Calculated properties

Within PBEsol, ZrNbSe4 (space group I-4m2) is found to have a lowest optical phonon at the zone centre (negative if imaginary) of 72.24 cm⁻¹, a resistivity from phonons at 300 K (in the basal plane) of 140.7 μΩ cm, a resistivity from phonons at 300 K (along c) of 254.4 μΩ cm, an electron-phonon coupling constant λ of 1.060 and an electrons' mean free path at 300 K of 1.728 nm.
Within r2SCAN+D3(BJ)-ATM+SOC, Ba2SrIn2As2P2 (space group No. 8) (remark: doubtful: it includes the strain energy of another functional's geometry) is found to have an energy of mixing from Ba2SrIn2As4 and Ba2SrIn2P4 in the C2/m structure of 3.533 meV/atom.
Within PBEsol+SOC, KGaSiS4 (space group I-4) is found to have a calculated band gap of 3.09 eV.
Within PBEsol, ordered Zn0.5Cd0.5SiP1.5As0.5 (space group No. 1) is found to have a bulk modulus of 83 GPa.
MgAu2SiSe4 (space group No. 31) was studied in SOGGA11, where its calculated smallest direct gap equals 1.529 eV.
Within r²SCAN, ordered AlP0.4As0.6 (space group No. 8) (remark: doubtful) is found to have an electron effective mass of 0.32 m_e.
ordered Ba0.5Sr0.5AgSb0.5As0.5 (space group No. 12) was studied in r²SCAN, where its hole mass (harmonic mean over directions) equals 0.074 m_e and its energy of mixing from BaSrAg2Sb2 and BaSrAg2As2 in the P-3m1 structure equals 10.25 meV/atom.
Pd2Au3In3 (space group No. 189) was studied in PET-OMat-S (machine-learned potential), where its elastic constant C44 equals 35.11 GPa, its Poisson's ratio (Hill average) equals 0.357, its longitudinal speed of sound in a polycrystal equals 3.420 km/s, its transverse speed of sound in a polycrystal equals 1.613 km/s and its elastic Debye temperature equals 202.3 K.